{"compound": "zincblende GaAs", "space_group": "F-43m, no. 216", "system": "point defect C_Ga, charge +1, no free-carrier scattering, 1e20 defects/cm³, 300 K, relaxation-time approximation", "method": "PBEsol (partly with r²SCAN force constants) + T-matrix and Boltzmann transport", "remark": "the same calculation in r2SCAN missed its lab check on dopants that give free carriers; the defect's scattering is probably a little low", "ν at 50% cumulative κ_L [THz]": 1.4, "phonon MFP at 50% thermal conductivity accumulation [nm]": 280}